Computed values

| Crystal | Symmetry | Method | Result |
|---|---|---|---|
| La2AsP | R-3m | r2SCAN+rVV10 | G-modulus 47 GPa; tensile modulus 116 GPa |
| trigonal Zr₂MgTbNaB₅ | P3̄m1, trigonal | r2SCAN+rVV10, with faces that a learned potential relaxed and DFT didn't | formation energy of a 5 nm nanoparticle from MLIP-relaxed slabs (no DFT relaxation) -0.578 eV/atom |
| rhombohedral Co₃Sr₄TeO₁₂ | R3̄, rhombohedral | r2SCAN+U | ΔEf -2.06 eV/atom |
| monoclinic Mo₆ScMg₂BiO₂₄ | Pc, monoclinic | r2SCAN meta-GGA | ΔEf -2.23 eV/atom |